Computed values

Crystal	Symmetry	Case	Functional	Energy in PBEsol above the lower structure in its try's report [meV per atom]
TiNiSi	F-43m, no. 216	compare: structure	PBEsol against the same structure	94